| Compound | Space group | System | Method | Remark | Relative formation energy of H (most stable site = 0) [eV] |
|---|---|---|---|---|---|
| silver (Ag) | No. 225 | hydrogen-vacancy pair (Hᵢ–V_Ag) | RPBE | not checked against measurements | 0.53 |